## N2 O7 Pt1 (P-3, trigonal)
r2SCAN+rVV10 results
net magnetic moment μ: 0.00 μB/atom

## CaSc2O3 (P-3m1)
DFT-r2SCAN results
net magnetic moment μ: 0.00 μB/atom